{"formula": "TlAgZn14S16", "sg": "P-4m2, no. 115", "xc": "r2SCANh", "energy of formation [eV/atom]": -0.91}